Calculated properties

DFT-r2SCAN gives C-site O at the 90° Si-core Shockley partial in cubic CSi [#216] (Burgers vector 1/6⟨112⟩, line along ⟨110⟩, glide plane (111), core structure: glide set, with the double-period reconstruction, one defect per 12.3 Å of line) (remark: this method missed its lab check in Si) a defect–dislocation binding energy for q = +2, positive for attraction of 0.78 eV, a defect–dislocation binding energy for q = +1, positive for attraction of 1.06 eV and a defect–dislocation binding energy for q = 0, positive for attraction of 1.52 eV.